First-principles data

MACE-MPA-0 (machine-learned potential) gives InGaAl2N4 (space group I-42m) (+2.25% shear strain between [100] and [001]) an elastic strain energy of 2.762 meV per atom and a shearing stress (τ) of 3.259 GPa.

PBE gives orthorhombic CrMnO<sub>4</sub> (space group Cmmm, No. 65) (uniaxial [001] strain of +2.4%) a longest center-to-vertex distance in the O coordination polyhedron of 1.914 Å and an average transverse strain of -0.724 %.

In the lab, NaS (α, Na2O2 type, P-62m) at ambient pressure shows a density of 2.01 g/cm³. r2SCAN predicts that NaS (space group P63/mmc) (at 6 GPa) has a lattice parameter a of 4.257 Å, a c-axis length of 9.578 Å, a crystal density of 2.433 g/cm³, an average nearest-neighbor distance ⟨d<sub>NN</sub>⟩ of 2.436 Å and a shortest interatomic distance involving Na of 2.680 Å.

r2SCAN predicts that hexagonal Zr<sub>2</sub>TiC (space group P6<sub>3</sub>/mmc, No. 194) (under biaxial strain of +1.6% in the (0001) plane) has a DOS within ~0.2 eV of E<sub>F</sub> of 0.560 states/eV per atom.

PBE gives orthorhombic ordered Zr<sub>0.5</sub>Ti<sub>0.5</sub>Si (space group Pmn2<sub>1</sub>, No. 31) (under biaxial strain of +2% in the (010) plane) a DOS within ~0.2 eV of E<sub>F</sub> of 0.312 states/eV per atom, an elastic strain energy of 10.54 meV per atom and a mean in-plane stress (negative in compression) of 5.066 GPa.

PBEsol predicts that trigonal ordered Cd<sub>0.5</sub>Hg<sub>0.5</sub>Te (space group P3m1, No. 156) (under biaxial strain of +0.5% in the (0001) plane) has a lowest zone-center optical phonon frequency (negative if imaginary) of 20.91 1/cm.

GFN1-xTB (tight binding) gives trigonal ordered Sn<sub>0.125</sub>Ge<sub>0.625</sub>Si<sub>0.25</sub> (space group P3m1, No. 156) (-1.5% [0001] uniaxial strain, lateral dimensions fixed) a DOS within ~0.2 eV of E<sub>F</sub> of 0.107 states/eV per atom, an elastic strain energy of 2.371 meV per atom and a σ (uniaxial, tension positive) of -2.061 GPa.

rSCAN gives a sheet of TlGaSeTe (remark: doubtful) a work function φ of 4.73 eV.

PBE+D4 predicts that hexagonal silver(I) oxide (space group P-3m1, No. 164) (uniaxial [11-20] strain of -1%) has a total DOS at the Fermi energy of 0.681 states/eV per atom, a ⟨v<sub>F</sub>⟩ of 3.640 10⁵ m/s, an elastic strain energy of 0.248 meV per atom and a σ (uniaxial, tension positive) of -0.525 GPa.

PBE+D3(BJ) predicts that In5Al3P4As4 (space group Cm) has a heat of formation of -0.29 eV/atom.

PBEsol predicts that an atomically thin sheet of NbW<sub>2</sub>S<sub>3</sub>Se<sub>3</sub> has a lattice parameter a of 3.274 Å, a b-axis lattice constant of 16.97 Å, an average nearest-neighbor distance ⟨d<sub>NN</sub>⟩ of 2.442 Å and a thickness excluding van der Waals radii of 3.465 Å.

PBEsol predicts that rutile-type calcium bromide (at a pressure of 1 GPa) has a calculated band gap of 4.34 eV.

PBE+rVV10L predicts that monoclinic InVN<sub>2</sub>Cl<sub>2</sub> (space group Cm, No. 8) (remark: doubtful) has a hole eff. mass (directional harmonic avg.) of 2.530 mₑ.

PBE predicts that rhombohedral Mg<sub>3</sub>ZnSi<sub>2</sub>O<sub>8</sub> (space group R-3m, No. 166) (under biaxial strain of +2.4% in the (0001) plane) has an effective mass of electrons of 0.34 mₑ.

PET-OMat-S (machine-learned potential) predicts that La2TaNbN4 (space group P-6m2) has a heat of formation of -1.24 eV/atom.

PET-MAD-S 1.6 (machine-learned potential) gives orthorhombic HfTaW<sub>2</sub>Si<sub>4</sub> (space group Pmmm, No. 47) a lowest zone-center optical phonon frequency (negative if imaginary) of -127.5 1/cm.